With HSE06, we obtain for K2LaYO4 (P2/m) (+1.12% shear strain between [010] and [001]) a calculated band gap of 5.08 eV.